{"compound": "GaB3N3P", "space_group": "R3m", "method": "PBEsol", "volume [Å³ per atom]": 8.6}
{"compound": "ordered Sn0.8Ge0.2Te", "space_group": "I4", "method": "PET-OMat-S (machine-learned potential)", "volume [Å³ per atom]": 32.1}